First-principles data

Crystal & Symmetry & System & Theory & Result \\
\hline
AsIn$_{4}$PSb$_{2}$ & R3m & +3% shear strain between [1-100] and [0001] & DFT (PBEsol) & average nearest-neighbor distance 2.666 Å; shortest bond length from P to its first coordination sphere 2.544 Å; largest P–ligand distance in the first coordination shell 2.651 Å \\
C$_{2}$SiV & P3m1 & on the lattice of TaSiC2 & DFT (PBE) & average nearest-neighbor distance 1.981 Å; V-site bond length averaged over the 4 nearest neighbours 2.042 Å \\
MoSi2-type Ni$_{2}$Ta & - & +2.25% biaxial strain in the (100) plane, other dimensions held & DFT (PBE) & average nearest-neighbor distance 2.632 Å; shortest bond length from Ta to its first coordination sphere 2.632 Å; largest Ta–ligand distance in the first coordination shell 2.705 Å \\
MgO$_{2}$Zn & P3m1 & +1.5% biaxial strain in the (0001) plane, other dimensions held & DFT (PBEsol) & average nearest-neighbor distance 1.994 Å; shortest bond length from Mg to its first coordination sphere 1.988 Å; largest Mg–ligand distance in the first coordination shell 2.009 Å \\
Ca$_{3}$Cu$_{2}$O$_{6}$Zn & P2/m & on the lattice of Ca3CdCu2O6 & DFT (PBE) & average nearest-neighbor distance 2.125 Å; Zn-site bond length averaged over the 4 nearest neighbours 2.045 Å \\
LiNaNb$_{2}$O$_{6}$ & R3 & +3% shear strain between [0001] and [11-20] & DFT (PBE) & average nearest-neighbor distance 1.965 Å; shortest bond length from Nb to its first coordination sphere 1.886 Å; largest Nb–ligand distance in the first coordination shell 2.146 Å \\
boron monoarsenide (BAs) & - & nanosheet & DFT (PBEsol) & average nearest-neighbor distance 1.947 Å; out-of-plane distance between the outermost atoms 0.000 Å; lattice parameter along the a axis 3.373 Å; As-site bond length averaged over the 3 nearest neighbours 1.947 Å \\
ferruccite (NaBF4) & Cmcm & +1.2% shear strain between [010] and [001] & DFT (PBEsol) & average nearest-neighbor distance 1.558 Å; shortest bond length from B to its first coordination sphere 1.404 Å; largest B–ligand distance in the first coordination shell 1.408 Å \\